orthorhombic Cs2 Te2 Zn1 (No. 72) was studied in HSE06 hybrid DFT, where its theoretical energy gap equals 3.03 eV.
Within a learned potential, Reuss's bound at 300 K, on a structure that the potential relaxed and DFT didn't, vaterite-type terbium borate (No. 15) is found to have a MLIP-predicted bulk modulus (Reuss average) at 300 K of 166.1 GPa.
Within DD-r²SCANH with spin-orbit coupling, LiAg2VS4 (Pmn21) is found to have a lowest direct band-to-band transition energy minus band gap in DD-r2SCANH of 0.31 eV.
Se9S (P3121) was studied in r²SCAN+rVV10, where its volume per atom equals 26.6 Å³/atom.
Within r²SCAN+rVV10, the rhombohedral At3 Fr1 Pb1 (01-12) surface (No. 167) is found to have a specific surface energy of 0.18 J/m2.
cubic Gd2Si2O7 (gadolinium disilicate) (No. 227) was studied in r2SCAN meta-GGA, where its net magnetization equals 0.00 Bohr magnetons per atom.
monoclinic Cs1 Rb1 Te3 Zr1 (No. 14) (temperature: 300) was studied in Boltzmann equation in PET-MAD, on a structure that the potential relaxed and DFT didn't, where its ratio of coherences' conductivity κ_C to total lattice thermal conductivity at 300 K (Boltzmann equation, machine-learned force field) equals 33.65 %, its MLIP-BTE ratio of four-phonon to total scattering for heat-conducting modes at T = 300 K equals 11.0 %, its mean free path above which phonons carry half of the heat at 300 K (Boltzmann transport, machine-learned potential) equals 5.4 nm, its lattice thermal conductivity κ_a at 300 K (Boltzmann transport, ML potential) equals 0.37 W/(m K), its lattice thermal conductivity along the b axis at 300 K from the Boltzmann transport equation with a machine-learning potential equals 0.26 W/(m K) and its lattice thermal conductivity κ_L in the c direction at 300 K from the phonon BTE with a machine learning interatomic potential equals 0.72 W/(m K).
orthorhombic N3 Sc1 Ti2 (No. 71) was studied in r2SCAN meta-GGA, where its net magnetization equals 0.00 Bohr magnetons per atom.
Within r²SCAN+rVV10, BaCaSi (P4/nmm) is found to have a volume per atom of 33.3 Å³/atom.
HgCd3Se4 (P-43m) was studied in r²SCAN+rVV10, where its theoretical energy gap equals 0.56 eV.
tetragonal Lu1 Os1 Si3 (No. 107) was studied in r2SCAN meta-GGA, where its volume per atom equals 16.8 Å³/atom.
the tetragonal Au4 Pt1 (101) surface (No. 87) was studied in r2SCAN meta-GGA, where its specific surface energy equals 1.25 J/m2.
the tetragonal Er1 Ru4 Sc1 Zr2 (112) surface (No. 123) was studied in r2SCAN meta-GGA, where its specific surface energy equals 2.19 J/m2.
Within strained cells' levels (r²SCAN, without spin-orbit coupling), rhombohedral As8 Ba3 Ce3 K1 Pa1 (No. 166) (temperature: 600, bands: hse06, carriers: holes, doping: 19) is found to have a hole deformation potential of 1.7 eV.
Within DFT (PBEsol), the hexagonal Al1 Be1 Y1 (11-22) surface (No. 187) is found to have a workfunction of 3.47 eV.
orthorhombic Ge1 Nb2 (No. 64) was studied in r2SCAN meta-GGA, where its volume per atom equals 17.2 Å³/atom.